Calculations on AgPSe (Pnma, No. 62) with r²SCAN yield a mean net atomic charge of Ag from Bader analysis of 0.31 e, a mean net atomic charge of P from Bader analysis of 0.13 e and a mean net atomic charge of Se from Bader analysis of -0.44 e.
With r²SCAN, we obtain for B$_2$La$_3$N$_3$Ru$_2$ (I4/mmm, No. 139) an ε$_2$ at 0.5 eV excluding the intraband (Drude) term of 26, an ε$_2$ at 0.75 eV excluding the intraband (Drude) term of 26, an ε$_2$ at 1 eV excluding the intraband (Drude) term of 16, an ε$_2$ at 1.25 eV excluding the intraband (Drude) term of 8.1, an ε$_2$ at 1.5 eV excluding the intraband (Drude) term of 8.7 and an ε$_2$ at 2 eV excluding the intraband (Drude) term of 10.
With r²SCAN, we obtain for Re2Al (I4/mmm) a resistivity × MFP, worst axis of 13.8 ×10⁻¹⁶ Ω m².
With r²SCAN, we obtain for CmBO$_3$ (Pnma, No. 62) a main component V$_{zz}$ of the EFG tensor at B of 2.73 ×10²¹ V/m², a (V$_{xx}$ − V$_{yy}$)/V$_{zz}$ at the B site of 0.06, a magnitude of the B quadrupole coupling constant of 2.68 MHz and a highest zero-field quadrupole resonance frequency of the B nuclei of 1.34 MHz.
Calculations on N$_7$Np$_2$Th$_2$ (Fd-3m, No. 227) with r²SCAN yield a net μ$_{spin}$ (SOC) of 0.93 μB per formula unit.
Calculations on LaFeIn5 (P4/mmm) with r²SCAN yield an average volume per atom of 24.4 Å3/atom.
With r²SCAN, we obtain for AlCCo$_2$Y (Cmcm, No. 63) an unscreened free-electron (Drude) plasma energy of 3.20 eV, a smallest principal Drude plasma energy ħω_p of 2.81 eV, a lowest bulk plasmon energy of 16.82 eV, a solar absorptance at zero transmittance of 47 %, a luminous transmittance T$_{lum}$ for a 10 nm thin film of 25 % and a hyperbolic bandwidth of 0.00 eV.
Calculations on Br$_4$CsNbS (C2, No. 5) with r²SCAN+rVV10 shifted to the HSE06 gap yield an energy at which direct absorption first reaches 1 per micrometre of 2.88 eV, a calculated absorption onset energy minus bandgap of 0.18 eV, an energy at which direct absorption first reaches 10 per micrometre of 3.31 eV, a coefficient of direct absorption for 589 nm light of 0.00 per μm and an ideal PCE at 0.5 μm absorber thickness (direct transitions only) of 5.6 %.
Calculations on Al$_6$MgNi$_5$ (Cmmm, No. 65) with r²SCAN yield a minimum Ni–Al interatomic distance of 2.44 Å and a minimum Mg–Al interatomic distance of 2.61 Å.
Calculations on Y2VMoSi2C (Cm) with r²SCAN yield a bulk modulus K of 139 GPa.
Calculations on MnCoNiIn (F-43m) with r²SCAN yield an absorption cross section per particle volume (C$_{abs}$/V) for a small sphere immersed in water, 400 to 700 nm of 16 μm²/μm³ and an absorption cross section per particle volume (C$_{abs}$/V) for a small sphere immersed in water, 700 to 1350 nm of 8.1 μm²/μm³.
Calculations on Cl$_8$Fr$_2$Mn$_3$ (C2/m, No. 12) with r²SCAN+U+rVV10 yield a minimum Mn–Cl interatomic distance of 2.51 Å and a minimum Fr–Cl interatomic distance of 3.40 Å.
Calculations on AuGe$_2$LaZn (I-4m2, No. 119) with r²SCAN yield a lightness in the CIE L*a*b* color space of 77, a CIE 1976 a* coordinate of 1, a CIELAB b* of -2 and a metric chroma C*$_{ab}$ of 2.
With r²SCAN, we obtain for AgAl$_3$Ta$_2$ (P6$_3$/mmc, No. 194) a resistivity × MFP, worst axis of 55.6 ×10⁻¹⁶ Ω m².
Calculations on AuF$_8$Rb$_5$ (I-4, No. 82) with r²SCAN yield a minimum Au–F interatomic distance of 1.94 Å and a minimum Rb–F interatomic distance of 2.70 Å.
With r²SCAN, we obtain for AgBa$_8$Rh$_2$ (C2/m, No. 12) a resistivity × MFP, worst axis of 82.0 ×10⁻¹⁶ Ω m² and a spin polarization of the current of -6 %.
With r²SCAN, we obtain for BiGa$_3$ (P6$_3$/mmc, No. 194) an ε$_2$ at 3 eV excluding the intraband (Drude) term of 13 and an ε$_2$ at 5 eV excluding the intraband (Drude) term of 2.4.
Calculations on AsP$_2$Sc$_3$ (Pnma, No. 62) with r²SCAN yield a centroid of the occupied P 3p PDOS (E$_F$ = 0) of -2.62 eV.
Calculations on Mn2Au3Al (Cmmm) with r²SCAN yield a resistivity × MFP, worst axis of 18.8 ×10⁻¹⁶ Ω m².
With r²SCAN, we obtain for GeNi$_2$Ti (Fm-3m, No. 225) an average volume per atom of 12.4 Å3/atom.
With r²SCAN, we obtain for CaN$_3$W (C2/m, No. 12) an electron density-of-states effective mass of 1.5 m_e, an electron effective density of states (Nc) at 300 K of 4.8e+19 cm^-3, an energy separation to the next conduction band of 0.61 eV, a hole effective mass of 2.2 m_e, a valence band DOS mass of 8.2 m_e and an effective DOS N$_v$ (T = 300 K) of 5.9e+20 cm^-3.
Calculations on Pt$_4$RhTa$_5$ (P4/mmm, No. 123) with r²SCAN yield a density of states at the Fermi level of 0.59 per eV per atom.
Calculations on Ba7InBi2O2 (I4/mmm) with r²SCAN+rVV10 yield a density of states at the Fermi level of 0.12 per eV per atom.
With r²SCAN, we obtain for the 99Ru Mössbauer spectrum of Ru2TiGe (P4/mmm) a Ru IS vs. Ru metal of -0.41 mm/s, a Ru quadrupole coupling constant of 0.30 mm/s, a main component V$_{zz}$ of the EFG tensor at Ru of 3.91 ×10²¹ V/m² and a (V$_{xx}$ − V$_{yy}$)/V$_{zz}$ at the Ru site of 0.59.